DFT results

monoclinic HfO₂, In_Hf-La_Hf pair, charge -1, spin 1/2, about C1 symmetry, nucleus: O with 1 O at 2.12 Å and 3 Hf at 2.16 to 2.18 Å, with the most spin by DD-PBE0 on HSE06 geometries (remark: this charge is never the stable one) -> isotropic part of the ¹⁷O hyperfine tensor -69.3 MHz, ¹⁷O dipolar hyperfine coupling T (A∥ = a_iso + 2T) -79.5 MHz, e²qQ/h for ¹⁷O -7.25 MHz, Voronoi spin population of the atom 0.485 electrons
N_i near the SiO₂/Si₃N₄ interface, 5.9 Å deep into amorphous Si₃N₄ (interface 1), Q = +1 bonded to 3 Si, Q = -1 bonded to 3 Si, Fermi level at the valence band maximum of the amorphous Si₃N₄, with respect to N₂ molecules by HISS (remark: one site in one model; the defect moves or rebonds away from this site; not checked against measurements) -> formation energy of the defect with charge q = +1 0.37 eV
In-Ga-O in the amorphous phase (In:Ga at. ratio 3:1), In atom (with a share of the trapped electrons; neighbours O at 2.07, 2.22 and 2.33 Å; nearest metal In at 3.06 Å; 4.11 Å from the defect) at interstitial H (charge -1; as a hydroxyl; nearest metals In at 2.3 Å, In at 2.4 Å, In at 2.7 Å, In at 2.9 Å and In at 2.9 Å) by HSE06 ΔSCF on r2SCAN geometries (remark: not checked against measurements; a learned potential made the glass; metals trap two of the electrons, and in HSE06 such forms are almost never as stable as charge +1; without the cell's charged background, about 0.2 eV higher per unit of positive charge) -> core-electron binding energy shift ΔCEBE of In 3d from the In mean in the defect-free film -0.31 eV
reaction CH₃CH₂OH* → CH₃CHOH* + H* on Ru(0001) precovered with 0.6 p-cymene per nm², 1.59 nm² cell, cymene: p-cymene by rev-vdW-DF2 (remark: not checked against measurements) -> ΔEr (each adsorbed species calculated separately) -0.14 eV
16-formula-unit anatase TiO₂ cell containing 2 Nd_Ti and 1 oxygen vacancy (V_O), most stable ordering found, relaxed to zero stress, space group Pm, a ≤ b in the parent anatase cell, single domain at 0 K, clamped lattice by LDA (remark: the same calculation in r2SCAN+rVV10 missed its lab check; the anatase cell is partly reconstructed; functionals give different space groups; the cell is polar, so this may be a frozen ferroelectric's response) -> dielectric constant along a between fields of ±1 MV/cm 67.4, field-induced polarization along a at 1 MV/cm 5.88 μC cm⁻², energy-storage density W at E = 1 MV/cm (E ∥ a) 2.54 J/cm³
reaction Mo(N(CH3)2)4* → Mo(N(CH3)2)3* + N(CH3)2* on Si-terminated tetragonal MoSi2(112) precovered with 1.2 N(CH3)2 per nm², surface cell area 1.65 nm² by rev-vdW-DF2 (remark: this method puts whole depositions too far uphill) -> ΔEr (each adsorbed species calculated separately) -2.42 eV
free-standing wurtzite (P6_3mc) ZnO(0001) slab with 6 cation layers, 2×2, +1 O²⁻ on the positive face and −1 O²⁻ on the negative face, per 36 Å² cell by LDA on r2SCAN+rVV10 geometries (remark: not checked against measurements; unsure, as the film's gap is nearly or fully closed in r2SCAN+rVV10; the bare film is only metastable) -> surface charge-pair formation energy E_f with respect to the clean film (per pair, negative when favoured) -0.065 eV
amorphous oxide with a metal composition of In:Ga:Zn = 5:1:3, O atom (bonded to 1 In, 1 Ga and 2 Zn; 2.71 Å from the defect) at an O vacancy holding two H (charge 0; as two H on metals; the missing O was bonded to 2 In, 1 Ga and 1 Zn; nearest metals Zn at 2.1 Å, Ga at 2.1 Å, In at 2.2 Å, In at 2.3 Å and In at 3.4 Å) by HSE06 on r2SCAN geometries (remark: such values missed their lab check; a learned potential made the glass) -> ¹⁷O quadrupolar coupling constant C_Q -2.64 MHz
the gas-phase abstraction Ru(cymene)(tmm) + CH3 → Ru(cyclo[C(CH(CH3)2)CHCHC(CH2)CHCH])(tmm) + CH4, cymene: p-cymene, tmm: trimethylenemethane by transition-state theory with Eckart tunneling on PW6B95-D3(BJ)//ωB97X-D3(BJ) (remark: not checked against measurements) -> base-10 logarithm of the limiting high-pressure rate constant k∞ in cm³ molecule⁻¹ s⁻¹ at 100 °C -18.0, base-10 logarithm of the limiting high-pressure rate constant k∞ in cm³ molecule⁻¹ s⁻¹ at 200 °C -17.2, base-10 logarithm of the limiting high-pressure rate constant k∞ in cm³ molecule⁻¹ s⁻¹ at 300 °C -16.7, base-10 logarithm of the limiting high-pressure rate constant k∞ in cm³ molecule⁻¹ s⁻¹ at 400 °C -16.2
amorphous oxide with a metal composition of In:Ga:Zn = 1:4:1, O atom (bonded to 1 In and 2 Ga; 2.46 Å from the defect) at an O vacancy holding one H (charge -1; as H on metal; the missing O was bonded to 1 In and 2 Ga; nearest metals In at 1.8 Å, Ga at 1.8 Å, Ga at 2.4 Å, Ga at 3.2 Å and Ga at 3.3 Å) by r²SCAN (remark: such values missed their lab check; a learned potential made the glass; metals trap two of the electrons, and in HSE06 such forms are almost never as stable as charge +1) -> ¹⁷O quadrupolar coupling constant C_Q 4.36 MHz, quadrupole asymmetry parameter η 0.49
aqueous cleavage of the Si-O bond of Si-OH at a corner of the cube Si8O12, whose other corners bear H (a cluster model of SiO2) by water, pure water, 3 explicit water molecules added, associative alternative to the lowest pathway identified by ωB97M-V/SMD//B3LYP-D4 (remark: this method missed its lab check) -> ΔG‡ at 25 °C (maximum rise in G from the reactants or any prior minimum) 97.5 kJ/mol
bare β-Ga2O3(010), surface Ga atom (bonded to 3 O, and to F of the adsorbate; 0.1 Å below the adsorbate-free surface's top heavy atom) beside reacted SiF4 (split into F3Si (on Ga and O) and F (on Ga)), coverage 0.73 per nm² by HSE06 ΔSCF on r2SCAN+rVV10 geometries (remark: its lab check passed, but had no case like this; the surface is metastable, as it has a lower form; its calibration, in a metal, may not carry over; other products may be lower) -> Ga 2p3/2 binding energy (referenced to the vacuum level of the adsorbate-free surface, calibrated to one measured line) 1123.36 eV